First-principles data

| Crystal | Case | Theory | Remark | Bader charge of the reacting O atom at the transition state [e] | Bader charge of the reacting Si atom at the transition state [e] |
|---|---|---|---|---|---|
| methylated amorphous SiO2 with 2.8 Si-CH3/nm² and 1.4 OH/nm² (model of SiOCH) | reaction O-H* + SiH2(NEt2)2 → O-SiH(NEt2)2* + H2 (SiH2(NEt2)2 = bis(diethylamino)silane), 1.45 nm² cell | r²SCAN+rVV10 | one patch of a glass that a learned potential made; the slab may have a lower form | -1.54 | 3.07 |
| amorphous Al2O3 with 7.2 OH per nm² | reaction C4H12NSi* + H2 → C4H13NSi + H* at a full inhibitor layer of bis(dimethylamino)dimethylsilane (bound by SiMe2(NMe2)2 + H* → SiC4H12N* + C2H7N; 1.8 per nm²), 1.11 nm² cell | r²SCAN+rVV10 | one patch of a glass that a learned potential made; the slab has a lower form | -1.53 | 3.04 |